DFT results

r²SCAN run on crystalline Mo3ZrN4 on a-HfO2, with 2 interfacial O atoms per nm² (remark: a learned potential made the glass; this method failed its lab check) finished: effective work function = 4.261 eV
r²SCAN run on largely disordered NbY on a-HfO2, with 2 interfacial O atoms per nm² (remark: a learned potential made the glass; this method failed its lab check) finished: effective work function = 3.471 eV
r²SCAN run on crystalline Re3Ir on a-HfO2 (remark: a learned potential made the glass; this method failed its lab check) finished: effective work function = 4.347 eV
r²SCAN run on crystalline CdNb on a-ZrO2, with 2 interfacial O atoms per nm² (remark: a learned potential made the glass; this method failed its lab check) finished: effective work function = 4.024 eV
r²SCAN run on largely disordered NiTl on amorphous HfO2 (remark: a learned potential made the glass; this method failed its lab check) finished: effective work function = 4.161 eV
r²SCAN run on crystalline PtTa on amorphous HfSiO4 with 4.5 O/nm² between them (remark: a learned potential made the glass; this method failed its lab check) finished: effective work function = 5.255 eV
r²SCAN run on crystalline Mo3VC4 on amorphous ZrO2 with 2 O/nm² between them (remark: a learned potential made the glass; this method failed its lab check) finished: effective work function = 4.026 eV
r²SCAN run on largely disordered Tl3Mo on amorphous Al2O3 with 4.5 O/nm² between them (remark: a learned potential made the glass; this method failed its lab check) finished: effective work function = 4.509 eV